Simulation summary

G0W0@r2SCAN gives C14 WBe₂ a G0W0 electron lifetime at 2 eV of 16.4 fs, an inelastic mean free path of electrons at 2 eV from one-shot GW of 10.1 nm, an inelastic mean free path of electrons at 5 eV from one-shot GW of 1.5 nm, a G0W0 quasiparticle lifetime of holes 2 eV below the Fermi level of 11.1 fs and a hot-hole inelastic mean free path λh at 2 eV from one-shot GW of 3.1 nm.
DFT-r2SCAN gives TmVO₄ (space group I4₁/a) (remark: 4f moments left out) a net spin moment of 0.0 μB per atom.
r2SCAN+rVV10 gives the Sb₃Te (112) surface (space group Cmcm) an electron work function of 4.4 eV.
DFT-r2SCAN predicts that HfRh₂Au (space group P4/mmm) has an elastic shear modulus of 105 GPa and a Young's modulus of elasticity of 272 GPa.
r2SCAN+U predicts that KGe₂V₃O₉ (space group P6₃/mmc) (remark: without LO-TO splitting) has a highest-frequency Γ mode without LO–TO splitting of 1019 cm⁻¹.
HSE06 with spin-orbit coupling where it matters, at 300 K predicts that LuBi₃O₆ (space group R3̄) (carriers: holes) has a HSE06 density-of-states hole mass mdh of 7.12 mₑ.
DFT-r2SCAN gives In₆MoO₁₂ (space group R3̄) a bulk modulus B0 of 172 GPa.
r2SCAN with the gap of HSE06, with independent particles predicts that MgAl₂GeN₄ (space group I4̄2m) has a maximum principal index of refraction at λ = 1310 nm of 2.09.
r2SCAN, Reuss's bound at 300 K gives Ca₂HfO₄ (space group Pbam) a Reuss bulk modulus KR at 300 K (r2SCAN) of 128.4 GPa.
DFT-r2SCAN predicts that Na₂HgGeTe₄ (space group I4̄2m) has a calculated Kane energy at the minimum direct band gap of 0.44 eV.
PBEsol, with HSE06's band energies gives CsDyBeTe₃ (space group Cmcm) a momentum relaxation time τm for holes of 8 fs, an abs(S) at nh = 10¹⁸ cm⁻³ (same model) of 460 uV/K, a density of states effective mass m*d of holes from HSE06 bands of 0.77 mₑ and a weighted hole mobility μw,h of 22 cm2/V·s.
r2SCAN+rVV10 gives NdScSe₃ (space group Pnma) a volumetric mass density of 5.81 g/cm3 and an E_compound − E_competing phases of 179 meV atom⁻¹.
G0W0@r2SCAN (with r2SCAN's spin-orbit coupling added) predicts that zinc-blende GaAs (space group F-43m) has a calculated G0W0+SOC direct band gap of 1.46 eV and a calculated direct QP gap minus fundamental QP gap (G_0W_0, SOC included) of 0.00 eV.
r2SCAN+rVV10 gives Sb₂Te₃ (space group R3̄m) a volumetric mass density of 6.67 g/cm3, an energy of cohesion of 2.58 eV per atom and an electronic DOS g(EF) of 0.164 per eV per atom. Experiment gives Sb2Te3 (R-3m) a density of 6.52 g/cm³ (rhombohedral, 298 K) and a cohesive energy of 2.53 eV per atom (heats of formation).
DFT-PBEsol gives ZrAuGa (space group P6̄m2) a volumetric mass density of 10.97 g/cm3, an E_compound − E_competing phases of -30 meV atom⁻¹ and an electronic DOS g(EF) of 0.36 per eV per atom.
DFT-r2SCAN gives K₂Cd₃GeAs₄ (space group Cm) a volumetric mass density of 4.81 g/cm3, an E_compound − E_competing phases of 39 meV atom⁻¹, an energy of cohesion of 2.40 eV per atom and an electronic DOS g(EF) of 0.18 per eV per atom.
DFT-HSE06 predicts that Cd₂MnSnO₆ (space group R3) has a calculated smallest valence-to-conduction band separation at the same k-point of 3.57 eV and a calculated band gap including spin-orbit coupling of 3.50 eV.
DFT-r2SCAN predicts that Cu₂ZnSnTe₃Se (space group P1) has a ΔEf of -0.3 eV per atom.
Boltzmann equation in r2SCAN+rVV10, with Mg's mass set to 112.4 predicts that Mg₅Te₄S (space group I4̄) (temperature: 300, mass of: Mg, mass: 112.4) has a relative coherence contribution to the lattice thermal conductivity at 300 K (BTE, r2SCAN, one element's mass changed) of 1.63 %, a relative weight of four-phonon processes in the scattering of heat-conducting phonons at 300 K after changing the mass of one atomic species (r2SCAN Boltzmann transport) of 13.7 %, a Λ50 at 300 K (phonon BTE, r2SCAN, mass of one element changed) of 141.5 nm, a r2SCAN phonon thermal conductivity in the a direction at 300 K from Boltzmann transport theory with one element's mass artificially altered of 5.75 W m-1 K-1, a phonon thermal conductivity along the b axis at T = 300 K from r²SCAN Boltzmann transport calculations with the mass of one atomic species modified of 5.75 W m-1 K-1 and a c-axis lattice thermal conductivity at 300 K from the Boltzmann transport equation in r2SCAN with the atomic mass of one element altered of 5.12 W m-1 K-1.
Boltzmann equation in r2SCAN+U predicts that holmium orthoferrite (HoFeO₃) has a relative contribution of phonon coherences to the lattice thermal conductivity at 300 K (BTE, r2SCAN+U) of 8.73 % and a mode-averaged phonon linewidth normalized by frequency at 300 K in r2SCAN with a Hubbard U correction of 2.5 %.
DFT-r2SCAN gives the LiInSiO₄ (101) surface (space group Pnma) an ionisation energy of 6.1 eV.
Meep, on r2SCAN+U with the gap of HSE06 predicts that Na₁₇Fe₅O₁₆ (space group Cm) (gap: HSE06, wavelength: 234, period: 100, width: 30, height: 150) has a WGP extinction ratio at 234 nm of 15.5 dB and a wire-grid transmission for the passed polarisation at 234 nm of 54 %.
DFT-r2SCAN gives CdAlSbS (space group Pmn2₁) a bulk modulus B0 of 55 GPa.
fully quasi-harmonic phonons in HSE06 (with r2SCAN's k-mesh correction) gives YCu₂ (space group Imma) an average linear thermal expansion coefficient at 300 K (HSE06, full QHA) of 18.3 ×10⁻⁶ K⁻¹.